Computed values

rhombohedral MgNi4Ga3 (space group R-3m, No. 166) was studied in PBEsol+DMFT, where its largest paramagnetic-state d-shell local moment at long times equals 0.052 μB, its largest unscreened (instantaneous) d-shell local moment equals 0.962 μB and its quasiparticle mass renormalisation equals 1.228.

Within DFT-HSE06, tetragonal Pb2SnZnTe4 (space group P4/mmm, No. 123) is found to have a calculated energy band gap of 0.0 eV.

monoclinic Pb4Si7C (space group Pm, No. 6) was studied in DFT-PBEsol, where its electronic DOS in a window of about ±0.4 eV centered on the Fermi energy equals 0.284 states/eV per atom.

Within DFT-HSE06, rhombohedral Ge4STe3 (space group R3m, No. 160) (-0.5% biaxial strain parallel to (0001)) is found to have a calculated direct band gap of 0.429 eV.